Calculated properties

1. elementary step Al(CH3)3Cl* → Al(CH3)2Cl* + CH3* over Al/Cu-terminated CuAl2(101) (θ phase): harmonic transition-state theory on optB88-vdW//rev-vdW-DF2 (remark: the same calculation in rev-vdW-DF2 missed its lab check on barriers) log10(k_f/s⁻¹) at 200 °C 10.8, log10(k_f/s⁻¹) at 300 °C 11.2, log10(k_f/s⁻¹) at 400 °C 11.5, log₁₀(k_−1/s⁻¹), reverse step, per site with θ = 1 for each reacting adsorbate, T = 300 °C 5.2
2. N2H4* + I* → NH2NH* + HI* over Mo(321) at an I precoverage of 5.4 per nm², 1.11 nm² of surface per periodic cell: harmonic transition-state theory on rev-vdW-DF2 (remark: this method missed its lab check on clean surfaces' barriers; the layer rearranges into a higher form than its reference, and a lower one may exist) log10 of the site-normalized forward rate constant in s⁻¹ at unit coverages, 200 °C 0.1, log10 of the site-normalized forward rate constant in s⁻¹ at unit coverages, 300 °C 2.4, log10 of the site-normalized forward rate constant in s⁻¹ at unit coverages, 400 °C 4.0, log₁₀(k_−1/s⁻¹), reverse step, per site with θ = 1 for each reacting adsorbate, T = 300 °C 9.1
3. the reaction Al(N(CH3)2)3* → Al(N(CH3)2)2* + N(CH3)2* on Al-terminated RuAl(100) precovered with 1.9 (EtCp) per nm², 1.61 nm² cell: harmonic transition-state theory on rev-vdW-DF2 (remark: this method missed its lab check on clean surfaces' barriers; the layer rearranges into a higher form than its reference, and a lower one may exist; the layer has a lower arrangement that the search missed; the search may have missed a lower arrangement of the layer; may be too fast, as any rise to the separated fragments isn't counted) log10(k_f/s⁻¹) at 200 °C 4.4, log10(k_f/s⁻¹) at 300 °C 6.0, log10(k_f/s⁻¹) at 400 °C 7.1
4. reaction N2H4* → 2 NH2* on Ru(0001) precovered with 3.1 Me-amd per nm², 1.59 nm² cell, Me-amd: N,N'-dimethylacetamidinate: harmonic transition-state theory on RPBE//rev-vdW-DF2 (remark: the reactant is unbound in this method, so this means little) log10(k_f/s⁻¹) at 200 °C 6.8, log10(k_f/s⁻¹) at 300 °C 7.9, log10(k_f/s⁻¹) at 400 °C 8.6
5. dissociation of adsorbed CH3F into adsorbed CH3 and F on Ni/Si-terminated NiSi(010) (b < a < c setting): harmonic transition-state theory on rev-vdW-DF2 (remark: this method missed its lab check on barriers; a structure isn't fully relaxed) log10(k_f/s⁻¹) at 200 °C 7.5, log10(k_f/s⁻¹) at 300 °C 8.4, log10(k_f/s⁻¹) at 400 °C 9.0, log₁₀(k_−1/s⁻¹), reverse step, per site with θ = 1 for each reacting adsorbate, T = 300 °C -13.8, log10 γ at 300 °C, γ = reaction probability per gas-surface collision -4.2
6. the reaction Ir(EtCp)(cod)* → Ir(cyclo[C(CHCH3)CHCHCHCH])(cod)* + H* on Ir(211) precovered with 1.1 (EtCp) per nm², 1.82 nm² cell, cod: 1,5-cyclooctadiene: harmonic transition-state theory on optB88-vdW//rev-vdW-DF2 (remark: the same calculation in rev-vdW-DF2 missed its lab check on clean surfaces' barriers; the layer rearranges into a higher form than its reference, and a lower one may exist; an adsorbate's ring lies on the surface, and has nearly left its metal; the search may have missed a lower arrangement of the layer; may be too fast, as any rise to the separated fragments isn't counted) log10(k_f/s⁻¹) at 200 °C 5.3, log10(k_f/s⁻¹) at 300 °C 6.7, log10(k_f/s⁻¹) at 400 °C 7.7
7. the reaction C2H4* → 2 CH2* on Hf/N-terminated HfN(100): harmonic transition-state theory on r2SCAN+rVV10//rev-vdW-DF2 (remark: the same calculation in rev-vdW-DF2 missed its lab check on barriers) log10(k_f/s⁻¹) at 200 °C -3.8, log10(k_f/s⁻¹) at 300 °C -0.8, log10(k_f/s⁻¹) at 400 °C 1.3, log₁₀(k_−1/s⁻¹), reverse step, per site with θ = 1 for each reacting adsorbate, T = 300 °C 3.5, log10 γ at 300 °C, γ = reaction probability per gas-surface collision -4.3
8. the reaction Al(Me-amd)I2* → Al(Me-amd)I* + I* on Al-terminated NiAl(100), Me-amd: N,N'-dimethylacetamidinate: harmonic transition-state theory on r2SCAN+rVV10//rev-vdW-DF2 (remark: the same calculation in rev-vdW-DF2 missed its lab check on barriers; a bond is so stretched that an adsorbate may be little more than its pieces; close to its periodic image, so may depend on the cell's size; no saddle was found on the path) log10(k_f/s⁻¹) at 200 °C 11.3, log10(k_f/s⁻¹) at 300 °C 11.7, log10(k_f/s⁻¹) at 400 °C 11.9
9. the reaction SiH3Cl* → SiH3* + Cl* on Si-terminated CoSi2(111) precovered with 2.7 Me-amd per nm², 1.49 nm² cell, Me-amd: N,N'-dimethylacetamidinate: harmonic transition-state theory on rev-vdW-DF2 (remark: this method missed its lab check on clean surfaces' barriers; the layer has a lower arrangement that the search missed; the saddle is mainly another motion than the bond's breaking) log10(k_f/s⁻¹) at 200 °C 3.3, log10(k_f/s⁻¹) at 300 °C 4.7, log10(k_f/s⁻¹) at 400 °C 5.8
10. reaction Si2Cl6* → 2 SiCl3* on Si-terminated tetragonal MoSi2(112) precovered with 3.2 PF3 per nm², 1.24 nm² of surface per periodic cell: harmonic transition-state theory on rev-vdW-DF2 (remark: this method missed its lab check on clean surfaces' barriers; an adsorbed state may be short-lived; a lower path may have been missed; only an estimate, as no saddle converged; may be too fast, as any rise to the separated fragments isn't counted) log10(k_f/s⁻¹) at 200 °C 6.5, log10(k_f/s⁻¹) at 300 °C 7.4, log10(k_f/s⁻¹) at 400 °C 8.1
11. reaction Rh(EtCp)(chd)* → Rh(cyclo[CH2CHCHCHCHCH])(EtCp)* + H* on Rh(211) precovered with 7.3 CO per nm², 1.78 nm² cell, chd: 1,3-cyclohexadiene: harmonic transition-state theory on rev-vdW-DF2 (remark: this method missed its lab check on clean surfaces' barriers; the barrier may be far too high, as the path may not begin at the reactant's lowest pose; the barrier may be too low, as DFT didn't follow the whole path; may be too fast, as any rise to the separated fragments isn't counted) log10(k_f/s⁻¹) at 200 °C -3.5, log10(k_f/s⁻¹) at 300 °C -0.6, log10(k_f/s⁻¹) at 400 °C 1.4, common logarithm of the reaction probability per surface collision from the gas phase at 300 °C, layer blocking not included 0.0
12. MoF6* scission to MoF5* + F* on Si-terminated Mo3Si (110) precovered by 14.8 F nm⁻², 1.35 nm² of surface per periodic cell: harmonic transition-state theory on rev-vdW-DF2 (remark: this method missed its lab check on clean surfaces' barriers; the surface itself rearranges; the layer has a lower arrangement that the search missed; the saddle has no imaginary mode on a rigid slab; the layer rearranges into a higher form than its reference, and a lower one may exist; may include a further rebuilding of the surface) log10(k_f/s⁻¹) at 200 °C 6.5, log10(k_f/s⁻¹) at 300 °C 7.5, log10(k_f/s⁻¹) at 400 °C 8.3
13. dissociation of adsorbed CCCHCCC into adsorbed CCHCC and C2 on mixed Al/Ir-terminated IrAl(110) precovered with 15.6 aluminum atoms per nm², 1.02 nm² of surface per periodic cell: harmonic transition-state theory on RPBE//rev-vdW-DF2 (remark: the surface itself rearranges; an adsorbed state may be short-lived; the barrier may be too high, as the path starts above the reactants' lowest state) log10(k_f/s⁻¹) at 200 °C -7.2, log10(k_f/s⁻¹) at 300 °C -3.5, log10(k_f/s⁻¹) at 400 °C -1.0, log₁₀(k_−1/s⁻¹), reverse step, per site with θ = 1 for each reacting adsorbate, T = 300 °C -0.7
14. the reaction SiH(CH3)2* → Si(CH3)2* + H* on Pt(111): harmonic transition-state theory on r2SCAN+rVV10//rev-vdW-DF2 (remark: the same calculation in rev-vdW-DF2 missed its lab check on barriers; no saddle was found on the path) log10(k_f/s⁻¹) at 200 °C 12.8, log10(k_f/s⁻¹) at 300 °C 12.9, log10(k_f/s⁻¹) at 400 °C 13.0, log₁₀(k_−1/s⁻¹), reverse step, per site with θ = 1 for each reacting adsorbate, T = 300 °C 1.0
15. surface reaction ZrF4* + AlI3* → AlFI3* + ZrF3* on Al-terminated D0_23-ZrAl3(110): harmonic transition-state theory on optB88-vdW//rev-vdW-DF2 (remark: the same calculation in rev-vdW-DF2 missed its lab check on barriers; close to its periodic image, so may depend on the cell's size; further bonds break past the saddle) log10 of the site-normalized forward rate constant in s⁻¹ at unit coverages, 200 °C -0.8, log10 of the site-normalized forward rate constant in s⁻¹ at unit coverages, 300 °C 1.8, log10 of the site-normalized forward rate constant in s⁻¹ at unit coverages, 400 °C 3.7, log₁₀(k_−1/s⁻¹), reverse step, per site with θ = 1 for each reacting adsorbate, T = 300 °C 13.1
16. dissociation of adsorbed CH3C(C)NCCHN into adsorbed CH3C(C)NC and HCN on mixed Al/Co-terminated CoAl(110) precovered with 14.3 aluminum atoms per nm², 0.91 nm² of surface per periodic cell: harmonic transition-state theory on rev-vdW-DF2 (remark: this method missed its lab check on clean surfaces' barriers; an adsorbed state may be short-lived; the barrier may be too high, as the path starts above the reactants' lowest state; the surface itself rearranges; the barrier may be too low, as DFT didn't follow the whole path) log10(k_f/s⁻¹) at 200 °C -5.3, log10(k_f/s⁻¹) at 300 °C -2.0, log10(k_f/s⁻¹) at 400 °C 0.4
17. SiH3N(CH3)2* dissociation into SiH2N(CH3)2* and H* on Si-terminated NbSi2(10-12) with 16.3 preadsorbed F atoms per nm², 1.53 nm² of surface per periodic cell: harmonic transition-state theory on r2SCAN+rVV10//rev-vdW-DF2 (remark: the same calculation in rev-vdW-DF2 missed its lab check on clean surfaces' barriers; the surface itself rearranges; it may split as it lands; the layer has a lower arrangement that the search missed; the layer rearranges into a higher form than its reference, and a lower one may exist; may include a further rebuilding of the surface; may be too fast, as any rise to the separated fragments isn't counted) log10(k_f/s⁻¹) at 200 °C 3.8, log10(k_f/s⁻¹) at 300 °C 5.2, log10(k_f/s⁻¹) at 400 °C 6.2
18. the reaction Pt(CH3)3(Cp)* → Pt(CH3)3* + (Cp)* on Si-terminated PtSi(011) (axes b < a < c) precovered with 5.7 Cl per nm², 1.58 nm² cell: harmonic transition-state theory on optB88-vdW//rev-vdW-DF2 (remark: the same calculation in rev-vdW-DF2 missed its lab check on clean surfaces' barriers; the surface itself rearranges; the layer rearranges into a higher form than its reference, and a lower one may exist; DFT didn't follow the whole path; may be too fast, as any rise to the separated fragments isn't counted) log10(k_f/s⁻¹) at 200 °C 1.7, log10(k_f/s⁻¹) at 300 °C 3.5, log10(k_f/s⁻¹) at 400 °C 4.8, common logarithm of the reaction probability per surface collision from the gas phase at 300 °C, layer blocking not included -9.4
19. reaction RuF5* + Si* → RuF4* + SiF* on Ru/Si-terminated CsCl-type RuSi(110) precovered with 14.4 Si per nm², 0.97 nm² of surface per periodic cell: harmonic transition-state theory on RPBE//rev-vdW-DF2 (remark: an adsorbed state may be short-lived; it may split as it lands; the surface itself rearranges; the barrier may be far too high, as the path may not begin at the reactant's lowest pose; the path may rise further; only an estimate, as no saddle converged; may be too fast, as any rise to the separated fragments isn't counted) log10 of the site-normalized forward rate constant in s⁻¹ at unit coverages, 200 °C -2.2, log10 of the site-normalized forward rate constant in s⁻¹ at unit coverages, 300 °C 0.6, log10 of the site-normalized forward rate constant in s⁻¹ at unit coverages, 400 °C 2.5
20. hydrogen loss from adsorbed SiHCl3 (SiHCl3* → SiCl3* + H*) on the Si-terminated C54-TiSi2(111) slab carrying 3.7 preadsorbed N(CH3)2/nm², 1.36 nm² of surface per periodic cell: harmonic transition-state theory on RPBE//rev-vdW-DF2 (remark: the barrier may be too high, as the path starts above the reactants' lowest state; the layer rearranges into a higher form than its reference, and a lower one may exist; DFT didn't follow the whole path; may be too fast, as any rise to the separated fragments isn't counted; the reactant is unbound in this method, so this means little) log10(k_f/s⁻¹) at 200 °C -8.3, log10(k_f/s⁻¹) at 300 °C -4.8, log10(k_f/s⁻¹) at 400 °C -2.4
21. hydrogen transfer from adsorbed CHCCHC to the Si-terminated HfSi(210) surface (b < c < a setting) to form adsorbed CCHCC: harmonic transition-state theory on r2SCAN+rVV10//rev-vdW-DF2 (remark: the same calculation in rev-vdW-DF2 missed its lab check on barriers) log10(k_f/s⁻¹) at 200 °C 1.2, log10(k_f/s⁻¹) at 300 °C 3.3, log10(k_f/s⁻¹) at 400 °C 4.9, log₁₀(k_−1/s⁻¹), reverse step, per site with θ = 1 for each reacting adsorbate, T = 300 °C 7.3
22. elementary step CHCN* → CH* + CN* over Al/Cu-terminated η2-CuAl(001) with lattice axes ordered b < c < a: harmonic transition-state theory on RPBE//rev-vdW-DF2 log10(k_f/s⁻¹) at 200 °C -8.4, log10(k_f/s⁻¹) at 300 °C -4.5, log10(k_f/s⁻¹) at 400 °C -1.8, log₁₀(k_−1/s⁻¹), reverse step, per site with θ = 1 for each reacting adsorbate, T = 300 °C 0.4
23. reaction Al(EtCp)(CH3)* → Al(CH3)* + (EtCp)* on Al-terminated Ni2Al3(10-11): harmonic transition-state theory on optB88-vdW//rev-vdW-DF2 (remark: the same calculation in rev-vdW-DF2 missed its lab check on barriers; an adsorbate's ring lies on the surface, and has nearly left its metal) log10(k_f/s⁻¹) at 200 °C 11.7, log10(k_f/s⁻¹) at 300 °C 11.9, log10(k_f/s⁻¹) at 400 °C 12.0